First-principles data

According to rev-vdW-DF2, Cd4SSe3 (space group Pmm2) has a ρ of 6.115 g cm⁻³, an average nearest-neighbour interatomic distance of 2.740 angstrom, a lattice constant a of 3.875 angstrom, a unit cell dimension b of 3.928 angstrom, a c lattice constant of 12.82 angstrom and an average Cd-site bond length (5 nearest neighbors) of 2.781 angstrom.

According to SevenNet-0 (machine-learned potential), VMnO4 (space group Cmmm) has a bulk elastic modulus of 151 GPa.

According to SevenNet-l3i5 (machine-learned potential), In3Na5O4 (space group Pm) has an E_form of -1.0 eV atom⁻¹.

According to PBEsol, MgZnNF (space group P3m1) has a lattice constant a of 3.465 angstrom, a c lattice constant of 5.216 angstrom, a ρ of 3.756 g cm⁻³ and an average nearest-neighbour interatomic distance of 1.939 angstrom.